First-principles data

Compound, Space group, Method, Largest spin moment within a sphere [μB]
monoclinic Co5CuGa6, P2/m, DFT (r2SCAN), 1.00